Simulation summary

Hf2Se3S, nanosheet | optB88-vdW (remark: doubtful) | conduction band minimum below the vacuum level: 5.3 eV